CoAuGe2 (space group R-3m)
functional: r2SCAN
Au quadrupolar coupling constant CQ (absolute value): 368 MHz
highest-frequency Au NQR line: 184 MHz